Computed values

* electron-attachment-induced fragmentation of vapor-phase RuO2I into RuO2⁻ and neutral I: PBE0-D3(BJ)//ωB97X-D3(BJ) (remark: not checked against measurements) 0 K thermochemical limit for the reaction 0.08 eV
* gas-phase dissociative electron attachment e⁻ + ReO(NMe2) → Re(NMe2)⁻ + O: B2GP-PLYP-D3(BJ)//ωB97X-D3(BJ) (remark: not checked against measurements) 0 K thermochemical limit for the reaction 6.56 eV
* gas-phase dissociative ionization e⁻ + ZnMe(nPr) → Zn(nPr)⁺ + CH3 + 2 e⁻: B2GP-PLYP-D3(BJ)//ωB97X-D3(BJ) (remark: not checked against measurements) 0 K thermochemical limit for the reaction 9.80 eV
* gas-phase dissociative electron attachment e⁻ + Mo(NtBu)Cl2 → MoCl2 + NtBu⁻: B2GP-PLYP-D3(BJ)//ωB97X-D3(BJ) (remark: not checked against measurements) 0 K thermochemical limit for the reaction 5.05 eV
* the gas-phase ion-pair formation e⁻ + AlBr3(NHMe2) → AlBr3⁻ + HNMe2⁺ + e⁻: CCSD(T)//ωB97X-D3(BJ) (remark: not checked against measurements) 0 K thermochemical limit for the reaction 8.64 eV
* gas-phase dissociative ionization e⁻ + Si(NMe2)(OMe) → Si(OMe) + NMe2⁺ + 2 e⁻: PBE0-D3(BJ)//ωB97X-D3(BJ) (remark: not checked against measurements; a ground state's spin is unsure; the ion is taken intact, though it has a lower isomer) 0 K thermochemical limit for the reaction 12.50 eV
* gas-phase dissociative ionization e⁻ + SnHEt2 → SnEt2⁺ + H + 2 e⁻: CCSD(T)//ωB97X-D3(BJ) (remark: not checked against measurements) 0 K thermochemical limit for the reaction 9.44 eV
* gas-phase dissociative electron attachment e⁻ + SiH3(CH2tBu) → SiH3⁻ + CH2tBu: PBE0-D3(BJ)//ωB97X-D3(BJ) (remark: not checked against measurements) 0 K thermochemical limit for the reaction 2.15 eV
* PF3⁺ + Mo(CO)4 + 2e⁻ fragmentation channel of gas-phase Mo(CO)4(PF3) under electron impact: B2GP-PLYP-D3(BJ)//ωB97X-D3(BJ) (remark: not checked against measurements) 0 K thermochemical limit for the reaction 12.90 eV
* gas-phase dissociative electron attachment e⁻ + InF3(SMe2) → InF2(SMe2)⁻ + F: PBE0-D3(BJ)//ωB97X-D3(BJ) (remark: not checked against measurements) 0 K thermochemical limit for the reaction 2.04 eV
* the gas-phase dissociative ionization e⁻ + MgBr2 → MgBr⁺ + Br + 2 e⁻: ωB97M-V//ωB97X-D3(BJ) (remark: not checked against measurements) 0 K thermochemical limit for the reaction 11.62 eV
* reaction CF3CH=CHF(g) + e⁻ → CHFCHCF2(g) + F⁺(g) + 2e⁻, parent molecule: (E)-1,3,3,3-tetrafluoropropene: r2SCAN-D4//ωB97X-D3(BJ) 0 K thermochemical limit for the reaction 22.25 eV
* gas-phase electron–MnI3 collision process yielding the MnI2⁺ fragment ion, a neutral I atom and 2 free electrons: r2SCAN-D4//ωB97X-D3(BJ) (remark: not checked against measurements; includes a large, rough spin-orbit shift) 0 K thermochemical limit for the reaction 10.32 eV
* gas-phase dissociative ionization e⁻ + GaMe2(CH2Ph) → GaMe(CH2Ph)⁺ + CH3 + 2 e⁻: r2SCAN-D4//ωB97X-D3(BJ) (remark: not checked against measurements) 0 K thermochemical limit for the reaction 8.79 eV
* gas-phase dissociative electron attachment e⁻ + Ru(EtCp)(dmpd) → Ru(EtCp)⁻ + dmpd, dmpd: 2,4-dimethylpentadienyl: B2GP-PLYP-D3(BJ)//ωB97X-D3(BJ) (remark: not checked against measurements; a ground state's spin is unsure; spin-contaminated) 0 K thermochemical limit for the reaction 5.22 eV
* gas-phase dissociative electron attachment e⁻ + Te(OH)(OEt) → Te(OH) + OEt⁻: ωB97M-V//ωB97X-D3(BJ) (remark: not checked against measurements) 0 K thermochemical limit for the reaction 0.73 eV